Simulation summary

Crystal & Space group & Method & E$_{form}$ [eV per atom] \\
\hline
C$_{12}$H$_{12}$N$_{4}$O$_{2}$S & P$\bar{1}$ & r2SCAN+rVV10 & -0.07 \\
barium strontium iron oxide (BaSrFeO$_{4}$) & Cmcm & r2SCAN+U & -2.46 \\
Ag2Au6Zn & P42/mnm & r2SCAN & -0.09 \\
ZnMn4F10 & R-3m & r2SCAN+U & -2.83 \\
Tl2Hg2RhO6 & C2/m & r2SCAN & -0.64 \\
sodium europium tantalum phosphide (Na$_{5}$EuTaP$_{4}$) & Cc & r2SCAN & -0.79 \\
Tc$_{2}$O$_{3}$F$_{2}$ & P$\bar{1}$ & r2SCAN & -1.91 \\
Li3Nb2VO6 & C2/m & r2SCAN+U & -2.52 \\